Simulation summary

## Ru5PdGa5Pb [C2], close pair
HSEsol results
remark: doubtful: it includes the strain energy of another functional's geometry
binding energy E_b of the defect pair (negative for attraction): -0.003 eV

## BiCd7Se8 [P-4m2], dopants far apart
hybrid DFT (HSE06) results
remark: doubtful: it includes the strain energy of another functional's geometry
binding energy E_b of the defect pair (negative for attraction): 0.012 eV

## C33O2Si35 [P1], dopant pair: middle
CAM-B3LYP results
remark: doubtful: it includes the strain energy of another functional's geometry
binding energy E_b of the defect pair (negative for attraction): -0.693 eV

## Al4As2BiGa8Sb9 [P3m1], dopant pair: middle
r²SCAN+rVV10 results
remark: doubtful: it includes the strain energy of another functional's geometry
binding energy E_b of the defect pair (negative for attraction): -0.094 eV

## Zn4NiP7 [P1], middle pair
DFT-PBEsol results
remark: doubtful: the reference from which the result counts may be unsound
binding energy E_b of the defect pair (negative for attraction): -0.727 eV

## La6Pd9Au3Si2Sb10 [P1], middle pair
DFT-PBEsol results
remark: doubtful: the reference from which the result counts may be unsound
binding energy E_b of the defect pair (negative for attraction): -0.191 eV

## FeGe5N6O3 [P1], dopants far apart
PET-OMat-S (machine-learned potential) results
binding energy E_b of the defect pair (negative for attraction): 0.750 eV

## O7PSn2Sr4 [Cmm2], dopants far apart
DFT-PBEsol results
remark: doubtful
binding energy E_b of the defect pair (negative for attraction): -0.876 eV

## Bi2In9La3Te16Y6 [P1], near pair
TM results
remark: doubtful: it includes the strain energy of another functional's geometry
binding energy E_b of the defect pair (negative for attraction): 0.168 eV

## Al21As9P10Si2 [P1], dopant pair: middle
DFT (r2SCAN) results
remark: doubtful
binding energy E_b of the defect pair (negative for attraction): -0.091 eV

## Mg2Zn6S2Te5I [Cm], middle pair
r²SCAN+D3(BJ)-ATM results
remark: doubtful: it includes the strain energy of another functional's geometry
binding energy E_b of the defect pair (negative for attraction): -0.622 eV

## Ba2Pd4S7Sb [P1], dopant pair: middle
DFT-PBEsol results
remark: doubtful: the reference from which the result counts may be unsound
binding energy E_b of the defect pair (negative for attraction): -0.725 eV

## B3Ga10Mg2N3P12 [P1], near pair
PET-OMat-S (machine-learned potential) results
remark: doubtful: the cells may differ in a second way, such as a distortion that only some of them made, so their differences needn't come from the stated change
binding energy E_b of the defect pair (negative for attraction): 1.717 eV

## Al25P27Te2 [R3m], dopants far apart
DFT (r2SCAN) results
remark: doubtful
binding energy E_b of the defect pair (negative for attraction): -0.139 eV

## Al5Hf3HgNb6 [Pmc21], dopants far apart
MACE-MPA-0 (machine-learned potential) results
binding energy E_b of the defect pair (negative for attraction): -0.038 eV

## NbSe8Zn7 [Cm], near pair
hybrid DFT (HSE06) results
remark: doubtful: it includes the strain energy of another functional's geometry
binding energy E_b of the defect pair (negative for attraction): -1.504 eV